{"compound": "gaseous SnHF", "system": "name: fluorohydridotin", "method": "G0W0@ωB97X-D3(BJ)//ωB97X-D3(BJ)", "remark": "not checked against measurements", "binding energy of occupied level 2 (counted from the highest, with levels of like energy grouped) [eV]": 13.2, "binding energy of occupied level 3 (counted from the highest, with levels of like energy grouped) [eV]": 13.7, "binding energy of occupied level 4 (counted from the highest, with levels of like energy grouped) [eV]": 13.9, "binding energy of occupied level 5 (counted from the highest, with levels of like energy grouped) [eV]": 16.5, "binding energy of occupied level 6 (counted from the highest, with levels of like energy grouped) [eV]": 34.6}
{"compound": "gaseous ZnEtCl", "system": "name: chloro(ethyl)zinc", "method": "G0W0@ωB97X-D3(BJ)//ωB97X-D3(BJ)", "remark": "not checked against measurements", "binding energy of occupied level 2 (counted from the highest, with levels of like energy grouped) [eV]": 11.3, "binding energy of occupied level 3 (counted from the highest, with levels of like energy grouped) [eV]": 12.8, "binding energy of occupied level 4 (counted from the highest, with levels of like energy grouped) [eV]": 12.9, "binding energy of occupied level 5 (counted from the highest, with levels of like energy grouped) [eV]": 13.2, "binding energy of occupied level 6 (counted from the highest, with levels of like energy grouped) [eV]": 14.8, "binding energy of occupied level 7 (counted from the highest, with levels of like energy grouped) [eV]": 15.4}
{"compound": "gaseous GaH2Cl", "system": "name: chlorodihydridogallium", "method": "G0W0@ωB97X-D3(BJ)//ωB97X-D3(BJ)", "remark": "not checked against measurements", "binding energy of occupied level 2 (counted from the highest, with levels of like energy grouped) [eV]": 11.9, "binding energy of occupied level 3 (counted from the highest, with levels of like energy grouped) [eV]": 12.5, "binding energy of occupied level 4 (counted from the highest, with levels of like energy grouped) [eV]": 12.7, "binding energy of occupied level 5 (counted from the highest, with levels of like energy grouped) [eV]": 16.1, "binding energy of occupied level 6 (counted from the highest, with levels of like energy grouped) [eV]": 24.6, "binding energy of occupied level 7 (counted from the highest, with levels of like energy grouped) [eV]": 27.3}